{"formula": "Hf4AuSnN2", "sg": "P-6m2", "xc": "optPBE-vdW", "remark": "doubtful: it includes the strain energy of another functional's geometry", "energy of formation [eV per atom]": -1.12}
{"formula": "Cs2Li3At5", "sg": "C2/m", "xc": "PET-MAD-S 1.6 (machine-learned potential)", "remark": "doubtful: it relaxed to a cell whose proportions differ from the given one's by over 8%", "energy of formation [eV per atom]": -1.45}
{"formula": "Mn2NiGe", "sg": "P4/mmm", "case": "neutral manganese antisite on the nickel site, supercell size: 32 atoms", "xc": "r²SCAN", "density of states within about 0.4 eV of the Fermi level [states/eV per atom]": 0.672, "spin polarisation near the Fermi level [%]": -21.14, "net spin moment of the cell [μB]": 63.77, "largest spin moment on one atom [μB]": 3.716}
{"formula": "orthorhombic lanthanum orthotantalate", "case": "indium on the tantalum site, 1 out of 4", "xc": "DD-r2SCANH", "theoretical gap between filled and empty levels [eV]": 2.982, "net spin moment of the cell [μB]": 2, "largest spin moment on one atom [μB]": 0.857}